Calculated properties

Task: estimate the GFN1-xTB (tight binding) result for SnSi3C2Ge2 in Pm (pressure: 5 GPa) (remark: doubtful: it relaxed to a cell whose proportions differ from the given one's by over 8%).
Answer: density of states within about 0.2 eV of the Fermi level 0.212 states/eV per atom

Task: estimate the PBEsol result for intermetallic Fe7CoPdNi5 in P4mm.
Answer: lattice constant a 2.514 Å, lattice constant c 24.66 Å, density 9.052 g/cm³, mean distance to the nearest neighbour 2.477 Å, shortest distance from Co to its first shell of neighbours 2.458 Å and longest distance from Co to its first shell of neighbours 2.514 Å

Task: estimate the PBEsol result for BZO in I4/mcm.
Answer: mean electron effective mass 0.52 electron masses

Task: estimate the LAK result for SbVBi2I2 in P-6m2.
Answer: calculated band gap 0.00 eV

Task: estimate the vdW-DF-cx result for ZrSeTe in P63mc.
Answer: volume 27.8 Å³ per atom

Q: What does PET-OMAD-S (machine-learned potential) give for GeSSe in Cc?
A: The bulk modulus is 19 GPa.

Q: What does GFN1-xTB (tight binding) give for GeSi2 in I-4m2 (+0.5% isotropic strain within the (001) plane)?
A: The volume is 22.9 Å³ per atom.

Q: What does MACE-MPA-0 (machine-learned potential) give for ordered Hf0.5Ti0.5N in P-6m2 ([11-20], [1-100] shear strain component = +2.25%)?
A: The energy relative to the unstrained cell is 2.904 meV/atom and the shear stress is 3.893 GPa.